{"compound": "hexagonal NiSe", "system": "neutral selenium-site vacancy, supercell of 32 atoms, under nickel-rich conditions", "method": "r2SCAN", "E_f [eV]": 0.7}
{"compound": "NbMoS4", "space_group": "P-6m2", "system": "neutral O interstitial, under +3% of biaxial strain in the (0001) plane, 24-atom cell, from the pure elements", "method": "r2SCAN", "remark": "doubtful: it includes the strain energy of another functional's geometry", "E_f [eV]": -0.4}